Simulation summary

Compound & Case & Method & Remark & Thermochemical threshold energy at 0 K [eV] \\
\hline
gas-phase dissociative electron attachment e⁻ + MnCp(CO)2(NH3) → MnCp(CO)(NH3)⁻ (as loosely held pieces) + CO & - & PBE0-D3(BJ)//ωB97X-D3(BJ) & not checked against measurements; the double hybrid and the other functionals disagree & 1.11 \\
the gas-phase dissociative ionization e⁻ + NbO(OH)(OiPr)2 → NbO(OH)(OiPr)⁺ + OiPr + 2 e⁻ & - & B2GP-PLYP-D3(BJ)//ωB97X-D3(BJ) & not checked against measurements & 11.94 \\
gas-phase dissociative electron attachment e⁻ + Ti(NHtBu)(OMe)3 → Ti(NHtBu)(OMe)2 + OCH3⁻ & - & PBE0-D3(BJ)//ωB97X-D3(BJ) & not checked against measurements & 2.53 \\
gas-phase dissociative ionization e⁻ + LaCl3(PMe3) → LaCl2(PMe3) + Cl⁺ + 2 e⁻ & - & r2SCAN-D4//ωB97X-D3(BJ) & not checked against measurements & 18.56 \\
gas-phase dissociative electron attachment e⁻ + AlMe2(iPr-amd) → AlMe2 + iPr-amd⁻ & iPr-amd: N,N'-diisopropylacetamidinato & r2SCAN-D4//ωB97X-D3(BJ) & not checked against measurements & 3.20 \\
the gas-phase dissociative ionization e⁻ + La(NH2)(NMe2)2 → La(NMe2)2 + NH2⁺ + 2 e⁻ & - & CCSD(T)//ωB97X-D3(BJ) & not checked against measurements & 15.04 \\
gas-phase dissociative ionization e⁻ + NiH(dmamp) → Ni(dmamp) + H⁺ + 2 e⁻ & dmamp: 1-dimethylamino-2-methyl-2-propoxo & ωB97M-V//ωB97X-D3(BJ) & not checked against measurements & 16.27 \\
gas-phase dissociative ionization e⁻ + Ti(SiH3)(NMe2)3 → Ti(NMe2)3 + SiH3⁺ + 2 e⁻ & - & PBE0-D3(BJ)//ωB97X-D3(BJ) & not checked against measurements & 10.64 \\
gas-phase dissociative ionization e⁻ + SiH2(NMe2) → SiH2 + NMe2⁺ (rearranged) + 2 e⁻ & - & ωB97M-V//ωB97X-D3(BJ) & not checked against measurements & 8.62 \\
gas-phase dissociative ionization e⁻ + CrCp(CO)2(NO) → CrCp(CO)2⁺ + NO + 2 e⁻ & - & ωB97M-V//ωB97X-D3(BJ) & not checked against measurements; far from the other functionals; the double hybrid and the other functionals disagree & 8.39 \\
gas-phase dissociative ionization e⁻ + YCp2H → YCpH + Cp⁺ + 2 e⁻ & - & B2GP-PLYP-D3(BJ)//ωB97X-D3(BJ) & not checked against measurements & 12.96 \\
gas-phase ion-pair formation e⁻ + Sc(NMe2)2(OH) → Sc(NMe2)(OH)⁺ + NMe2⁻ + e⁻ & - & ωB97M-V//ωB97X-D3(BJ) & not checked against measurements & 8.78 \\
gas-phase dissociative electron attachment e⁻ + ZrCl2(OiPr) → ZrCl(OiPr) + Cl⁻ & - & CCSD(T)//ωB97X-D3(BJ) & not checked against measurements; a ground state's spin is unsure & 1.90 \\
the gas-phase dissociative electron attachment e⁻ + SeH(NEt2) → Se(NEt2)⁻ + H & - & CCSD(T)//ωB97X-D3(BJ) & not checked against measurements & 1.17 \\
the gas-phase dissociative ionization e⁻ + GaMe2Ph → GaMePh + CH3⁺ + 2 e⁻ & - & CCSD(T)//ωB97X-D3(BJ) & not checked against measurements & 13.12 \\
gas-phase dissociative ionization e⁻ + MnEt(CO)4 → MnEt(CO)3 + CO⁺ + 2 e⁻ & - & PBE0-D3(BJ)//ωB97X-D3(BJ) & not checked against measurements & 15.50 \\
the gas-phase dissociative electron attachment e⁻ + LaCp2(SH) → LaCp(SH) + Cp⁻ & - & PBE0-D3(BJ)//ωB97X-D3(BJ) & not checked against measurements & 2.59 \\
the gas-phase ion-pair formation e⁻ + Bi(NMe2) → Bi⁻ + NMe2⁺ (rearranged) + e⁻ & - & PBE0-D3(BJ)//ωB97X-D3(BJ) & not checked against measurements; a ground state's spin is unsure & 6.31 \\
the gas-phase dissociative electron attachment e⁻ + SbH2(NEt2) → SbH2⁻ + NEt2 & - & r2SCAN-D4//ωB97X-D3(BJ) & not checked against measurements & 0.46 \\
gas-phase dissociative ionization e⁻ + CoF(iPr-amd) → Co(iPr-amd) + F⁺ + 2 e⁻ & iPr-amd: N,N'-diisopropylacetamidinato & r2SCAN-D4//ωB97X-D3(BJ) & not checked against measurements & 23.18 \\
the gas-phase dissociative ionization e⁻ + AsH(OiPr)2 → As(OiPr)2⁺ + H + 2 e⁻ & - & PBE0-D3(BJ)//ωB97X-D3(BJ) & not checked against measurements & 9.40 \\
gas-phase dipolar dissociation e⁻ + CoCl$_{2}$·THF → CoCl·THF⁺ + Cl⁻ + e⁻ & thf: tetrahydrofuran & r2SCAN-D4//ωB97X-D3(BJ) & not checked against measurements & 7.21 \\
gas-phase ion-pair formation e⁻ + SbMe2(NEt2) → SbMe2⁻ + NEt2⁺ (rearranged) + e⁻ & - & CCSD(T)//ωB97X-D3(BJ) & not checked against measurements & 6.49 \\
gas-phase ion-pair formation e⁻ + MoO2(NH2)(iPr-amd) → MoO(NH2)(iPr-amd)⁺ + O⁻ + e⁻ & iPr-amd: N,N'-diisopropylacetamidinato & ωB97M-V//ωB97X-D3(BJ) & not checked against measurements & 9.99 \\
the gas-phase ion-pair formation e⁻ + Ti(NH2)2(NMe2) → Ti(NH2)2⁻ + NMe2⁺ (rearranged) + e⁻ & - & r2SCAN-D4//ωB97X-D3(BJ) & not checked against measurements & 9.23 \\
neutral loss of N$_{2}$ on electron ionization of gaseous Cr(CO)$_{4}$(N$_{2}$) (products: Cr(CO)$_{4}$⁺ + N$_{2}$ + 2 e⁻) & - & B2GP-PLYP-D3(BJ)//ωB97X-D3(BJ) & this method's mean absolute error is over its lab check's limit; a ground state's spin is unsure & 8.94 \\
gas-phase dissociative ionization e⁻ + Hf(OMe)4(PMe3) → Hf(OMe)4⁺ + PMe3 + 2 e⁻ & - & ωB97M-V//ωB97X-D3(BJ) & not checked against measurements & 9.61 \\
gas-phase ion-pair formation e⁻ + CrCp(CO)(NO) → Cr(CO)(NO)⁺ + Cp⁻ + e⁻ & - & ωB97M-V//ωB97X-D3(BJ) & not checked against measurements; spin-contaminated & 8.80 \\
gas-phase dissociative ionization e⁻ + MoCl$_{5}$(py) → MoCl$_{4}$(py) + Cl⁺ + 2 e⁻ & py: pyridine & r2SCAN-D4//ωB97X-D3(BJ) & not checked against measurements & 15.14 \\
gas-phase dissociative ionization e⁻ + MgCp(OSiMe3) → MgCp + OSiMe3⁺ (rearranged) + 2 e⁻ & - & r2SCAN-D4//ωB97X-D3(BJ) & not checked against measurements & 10.90 \\
gas-phase ion-pair formation e⁻ + B(CH2Ph)Cl2 → B(CH2Ph)Cl⁺ (rearranged) + Cl⁻ + e⁻ & - & CCSD(T)//ωB97X-D3(BJ) & not checked against measurements & 7.96 \\
gas-phase dissociative electron attachment e⁻ + PMe2(SiMe3) → PMe2⁻ + SiMe3 & - & ωB97M-V//ωB97X-D3(BJ) & not checked against measurements & 2.53 \\